Calculated properties

orthorhombic Na2BeTe2 (space group Ibam) | r2SCAN+rVV10 | effective electron mass in the a direction: 0.56 mₑ | electron effective mass along c: 0.70 mₑ | electron effective mass along the b axis: 0.84 mₑ